We ran r²SCAN+U on rutile FeF2 [P42/mnm] and found that its calculated minimum vertical gap between the valence and conduction bands is 3.10 eV. We ran HSE06 on Cr2SeS2 [P-1] and found that its calculated minimum vertical gap between the valence and conduction bands is 0.98 eV. We ran HSE06 on RbKPb2O3 [R32, #155] and found that its calculated minimum vertical gap between the valence and conduction bands is 2.60 eV. When Hf2Ir2BiAs [P-4m2, #115] is calculated with HSE06, the calculated minimum vertical gap between the valence and conduction bands is 0.12 eV.